Computed values

Compound	Symmetry	Method	Result
BaMnTeO6	P312	r2SCAN+U	number of electrons in occupied 5p states per Te atom 1.2; barycentre of the filled part of the Te 5p band referenced to the valence band edge E_v -4.89 eV; number of electrons in occupied 2p states per O atom 5.0; barycentre of the filled part of the O 2p band referenced to the valence band edge E_v -2.08 eV
titanium pyroarsenate	P21/c	DFT-r2SCAN	E(VB) − E(VB−1) 0.00 eV
Ca4AlSn3	Pmm2	DFT-r2SCAN	reflectance dip wavelength 400 nm; reflectance at the dip 43 %
Cs2AgGdCl6	Fm-3m	r2SCAN+rVV10	energy separation between the spin-up and spin-down valence band maxima 0.05 eV; energy separation between the spin-up and spin-down conduction band minima 1.05 eV
YSi3N5	P212121	DFT-r2SCAN	⟨q_Bader⟩(Y) 2.16 e; ⟨q_Bader⟩(Si) 3.19 e; ⟨q_Bader⟩(N) -2.35 e
indium dibromide	Pnna	r2SCAN+rVV10	average Bader volume of In 24.4 Å^3; average Bader volume of Br 39.3 Å^3
EuCuBi	P63/mmc	r2SCAN+rVV10	distance between the nearest copper and bismuth atoms 2.65 Å; distance between the nearest europium and copper atoms 3.38 Å
YSc4In5	P4/mmm	DFT-r2SCAN	magnetic moment 0.00 μB per atom
Ca4Ga3Si	Pmm2	DFT-r2SCAN	⟨ε_2^inter⟩ (800–2500 nm) 14
Sc8As3PSe4	R-3m	DFT-r2SCAN	abs. cross section per particle volume (small sphere in water, 400–700 nm) 12 μm²/μm³; abs. cross section per particle volume (small sphere in water, 700–1350 nm) 16 μm²/μm³
Sr2Hf3S8	C2/m	r2SCAN+rVV10	average Bader volume of Sr 19.8 Å^3; average Bader volume of Hf 12.3 Å^3; average Bader volume of S 31.4 Å^3
AgCu3Cr8Se16	R3m	DFT-r2SCAN	E_f -0.69 eV/atom
Co4TeO8	P-1	r2SCAN+U	volume per atom 11.6 Å³/atom
K2Nd2US6	C2/m	r2SCAN+rVV10	CBM effective mass 3.50 m0
ZrTi2Ni	Cmcm	DFT-r2SCAN	ρλ along the worst axis 25.7 ×10⁻¹⁶ Ω m²
Li2TeO3	C2/c	r2SCAN+rVV10	number of electrons in occupied 5s states per Te atom 1.2; barycentre of the filled part of the Te 5s band referenced to the valence band edge E_v -7.81 eV; number of electrons in occupied 5p states per Te atom 2.0; barycentre of the filled part of the Te 5p band referenced to the valence band edge E_v -3.79 eV; number of electrons in occupied 2p states per O atom 5.1; barycentre of the filled part of the O 2p band referenced to the valence band edge E_v -2.07 eV